Computed values

Crystal & Space group & Case & Functional & Remark & Electron effective mass m* [m₀] & expt. \\
\hline
monoclinic LiBO$_2$ & - & -0.75% uniaxial strain parallel to [001] & GGA-PBEsol & - & 0.62 & - \\
ordered W$_{0.5}$Mo$_{0.5}$STe & - & freestanding sheet, in-plane ε$_{xx}$ = ε$_{yy}$ = +2% & GGA-PBEsol & - & 0.42 & - \\
ZrSi$_3$O$_8$ & Cmmm, #65 & - & GGA-PBEsol & - & 0.88 & - \\
TlMgLaMoO$_6$ & F$\bar{4}$3m, #216 & - & DFT-LDA & - & 0.94 & - \\
YNbO$_4$ & Cmmm, #65 & - & PBEsol+U & - & 0.87 & - \\
zincblende GaP & - & +1.5% [110]/[001] shear strain & PBEsol+D3(BJ) & doubtful & 0.32 & GaP (F-43m): electron mass = 0.25 m_e (n-type, cyclotron mass, B along [100], pulsed-field cyclotron resonance) \\
anti-PbCl2-type Rb$_2$S & - & - & vdW-DF-C09 & - & 0.28 & - \\
h-BN & P6$_3$/mmc, #194 & - & GGA-PBE & - & 0.53 & - \\
ordered In$_{0.5}$Ga$_{0.5}$AlSe$_3$ & Pm, #6 & +4.5% [001]/[010] shear strain & GLLB-SC & - & 0.31 & - \\
Pb$_2$P$_2$S$_7$ & C2, #5 & +0.5% uniaxial strain parallel to [001] & mBJ & doubtful & 0.75 & - \\
CSn$_2$N$_4$ & Pm, #6 & - & GGA-PBEsol & doubtful: the gap is so narrow that the bands may be inverted & 0.22 & - \\
TiO$_2$ & P3$_2$21, #154 & - & r2SCAN meta-GGA & - & 1.21 & TiO2 (anatase, I41/amd): electron mass = 1 m_e (single crystal) \\
ordered Ge$_{0.5}$Si$_{0.5}$O$_2$ & P$\bar{4}$2$_1$m, #113 & - & RPBE & - & 0.35 & - \\
GaAlO3 & Cm & -1% biaxial strain in the (001) plane & GGA-PBE & - & 0.31 & - \\
PbTe & P63/mmc & - & r2SCAN meta-GGA & doubtful & 1.09 & PbTe (Fm-3m): electron mass = 0.22 m_e (mean value) \\
GeSi2O6 & C222 & -1% biaxial strain in the (100) plane & GGA-PBEsol & - & 0.55 & - \\